Computed values

Task: estimate the r²SCAN+rVV10//rev-vdW-DF2 result for the elementary step CH3CHCH2* + * → CH2CHCH2* + H* on Ni2Al3(10-11) with Al termination (remark: not checked against measurements).
Answer: reaction energy with each species adsorbed separately -0.07 eV

Q: What does r2SCAN give for the C(N)–Sc(Al) center in 2H-AlN (charge-state-specific ground-state geometry) (remark: the pair may not be bound; not checked against measurements)?
A: The lowest eigenvalue of the elastic dipole tensor in charge state -1, with the Fermi level at the VBM (positive for lattice expansion) is 2.4 eV, the median eigenvalue of Pij for q = -1 and EF = Ev (positive = lattice expansion) is 21.2 eV and the largest principal value of the elastic dipole tensor in charge state -1 with the Fermi level at the VBM (positive for lattice expansion) is 21.2 eV.

Q: What does r²SCAN+rVV10 give for tetragonal (P42/nmc) HfO2 with Al on 6.25% of the cation sites and Nb on 6.25% of the cation sites (clamped to the polar phase's (001) plane at -2% biaxial strain, in its own lowest orientation, one quasi-random Hf28Al2Nb2O64 cell) (remark: this method missed its lab check; the tetragonal cell is distorted, and is tetragonal only on average)?
A: The energy difference from the polar Pca2_1 film, E − E_film(Pca2_1) is 28.5 meV per formula unit.

Q: What does r²SCAN-D4/SMD//B3LYP-D4 give for the aqueous cleavage of the Si-N bond of Si(NH2)3-NH2 (a cluster model of silicon nitride) by HF (6 further explicit waters, etchant at 1 mol/L, associative path) (remark: this method missed its lab check; the change with temperature is unreliable; ωB97M-V's Si-N barriers are far below those from measured etch rates)?
A: The base-10 logarithm of the per-bond Eyring rate in s⁻¹ at 80 °C and an etchant concentration of 1 mol L⁻¹ is 9.0.

Task: estimate the HSE06 result for the point defect Ar(i) in orthorhombic Sb2Se3 (remark: the guest may have taken a host atom's site; this charge state isn't settled).
Answer: Ar–Se nearest-neighbour bond length for charge +2 3.23 angstrom

Task: estimate the transition-state theory with Eckart tunneling on PW6B95-D3(BJ)//ωB97X-D3(BJ) result for the ligand-exchange pathway from MoO2(CH3)Cl + Al(CH3)3 to MoO2(CH3)2 + Al(CH3)2Cl in the gas phase (remark: not checked against measurements; part of the path wasn't followed, so the barrier may be higher; overstated, as the saddle lies below the reactants).
Answer: log₁₀ of the second-order rate constant (cm³ molecule⁻¹ s⁻¹) in the infinite-pressure limit at 100 °C -9.7, log₁₀ of the second-order rate constant (cm³ molecule⁻¹ s⁻¹) in the infinite-pressure limit at 200 °C -10.5, log₁₀ of the second-order rate constant (cm³ molecule⁻¹ s⁻¹) in the infinite-pressure limit at 300 °C -11.3 and log₁₀ of the second-order rate constant (cm³ molecule⁻¹ s⁻¹) in the infinite-pressure limit at 400 °C -11.8

Task: estimate the r²SCAN+rVV10 result for the etch step (*Si)2(*SiCl)GeCl + H(g) → (*Si)(*SiCl)GeHCl + *Si• (H• breaking the Ge-Si back bond, from the Ge side) on Si0.5Ge0.5(100)-(2×1), with one Cl on each dimer atom (at a site with one Ge that starts bonded to Cl at 2.16, Si at 2.40, Si at 2.41 and Si at 2.46 Å, whose 2.41 Å bond breaks, 1.22 nm² cell) (remark: not checked against measurements; one random arrangement of the alloy).
Answer: reaction energy from separated reactants to product -0.81 eV

Task: estimate the HSE06 result for the Sc(Hf)–Y(Hf) center in ZrHfO4 (space group #7) (polar orthorhombic phase, Hf and Zr in alternate (001) planes, charge -1, spin 1/2, about C1 symmetry, nucleus: O with 2 Zr at 2.05 to 2.17 Å and 1 Hf at 2.16 Å, 2.82 Å from the atom with the most spin) (remark: this charge is never the stable one).
Answer: ¹⁷O principal hyperfine coupling constant (smallest in magnitude) -0.89 MHz, intermediate-magnitude principal value of the ¹⁷O hyperfine tensor -1.03 MHz, ¹⁷O principal hyperfine coupling constant (largest in magnitude) -8.59 MHz and core-polarization contribution to the ¹⁷O isotropic hyperfine coupling constant 1.96 MHz